First-principles data

According to PET-OMAD-S (machine-learned potential), cubic Pt$_2$ZnSn (space group F$\bar{4}$3m) (under 16 GPa) (remark: without LO-TO splitting) has a highest-frequency Γ mode without LO–TO splitting of 197 1/cm.